First-principles data

- am-InGaZnO₄, O atom (bonded to 3 In and 1 Zn; 3.42 Å from the defect) at an O vacancy holding one H (charge -1; as H on metal; the missing O was bonded to 2 Ga and 1 Zn; nearest metals Ga at 1.6 Å, Zn at 1.6 Å, Ga at 1.9 Å, Zn at 3.6 Å and Ga at 3.8 Å): LAK on r2SCAN geometries (remark: such values missed their lab check; a learned potential made the glass; metals trap two of the electrons, and in HSE06 such forms are almost never as stable as charge +1; includes a lasting rearrangement of the glass) quadrupole coupling C_Q of ¹⁷O -1.91 MHz